compound & case & method & remark & ¹⁷O NMR quadrupolar coupling parameter C_Q [MHz] & quadrupole asymmetry parameter η \\
\hline
amorphous InGaZnO$_4$ generated with a cooling rate of 3 K/ps & O atom (bonded to 2 Ga and 1 Zn at 1.81 to 1.95 Å), defect-free, quenched sample 1 & r2SCAN & such values missed their lab check; a learned potential made the glass & 4.75 & 0.78 \\